When a V_Si(H)_4 complex in the near-interface region of Si3N4 on Si(001) (at a depth of 1.2 Å in the Si from interface 1) is calculated with hybrid DFT (HSE06) (remark: one site in one model; the defect moves or rebonds away from this site; includes a wider rearrangement of the stack; not checked against measurements), the binding energy of 4 H relative to free atoms (positive = bound), in charge state +1 before and after is 12.41 eV.